Calculated properties

| formula | space group | case | functional | remark | result | experimental value |
|---|---|---|---|---|---|---|
| BAl2N3 | Cm | - | MACE-MPA-0 (machine-learned potential) | - | volume per atom 8.9 Å3/atom | - |
| tetragonal ZrO₂ | - | - | HSE06 | - | calculated band-gap energy 5.71 eV | band gap = 5.8 eV (tetragonal) |
| IrPtSi₂ | Pmn2₁ | (1 0 0) surface, 7.1 Å film | LDA | - | workfunction 5.14 eV | - |
| NbCo3 | P63/mmc | Ti substituting for Nb, 1 in 6 | PBE | doubtful | energy of substitution -0.01 eV | - |
| Y₂ScIn₃N₆ | C2 | - | PBEsol | - | a 5.794 Å; cell length b 9.857 Å; cell parameter along the c axis 5.793 Å; angle β between the conventional lattice vectors a and c 110.0 degrees | - |
| scheelite-type NaReO₄ | - | - | PBEsol | - | calculated density 5.425 g/cm^3; mean nearest-neighbor separation 1.875 Å; a 5.382 Å; mean Na–neighbor distance (8 nearest neighbors) 2.562 Å | density = 5.39 g/cm³, a = 5.373, c = 11.763 Å (tetragonal) |
| NiCuAl₂ | P4/mmm | (1 1 0) surface, 8.3 Å film | PBEsol | doubtful: it includes the strain energy of another functional's geometry | surface energy γ 1.54 J m⁻² | - |
| SC16 AlAs | - | (0 0 1) surface, 3.5 Å film | PBEsol | - | E_vac − E_VBM 5.67 eV | AlAs (F-43m): ionisation energy = 6 eV |
| WS₂ | P6₃/mmc | two-dimensional crystal, 1 layer | PET-MAD-S 1.6+D3(BJ) (machine-learned potential) | - | cleavage energy Ecl 0.48 J m⁻² | - |
| TaIrO₄ | Pmn2₁ | vanadium substitutional on tantalum, 1 in 4 | PBEsol | doubtful | energy of substitution 0.39 eV | - |
| W₂Mo | P-3m1 | (10-10) surface, 11.6 Å film | PET-OMAD-S (machine-learned potential) | - | surface energy γ 3.62 J m⁻² | - |
| CuCrS2 | R3m | (11-20) surface, 3.5 Å film | PBEsol | - | magnetization M 0.75 μB/atom | - |